Simulation summary

Q: What does HSE06 on r²SCAN geometries give for an In atom (bonded to 5 O; 2.54 Å from the defect) at interstitial H (charge +1; as a hydroxyl; nearest metals In at 2.5 Å, In at 2.6 Å, Zn at 2.7 Å, In at 2.8 Å and Zn at 2.9 Å) in amorphous In-Zn-O with In:Zn = 2:1 (remark: such values missed their lab check, which had only other elements; a learned potential made the glass)?
A: The C_Q (e²qQ/h) of ¹¹⁵In is -52 MHz.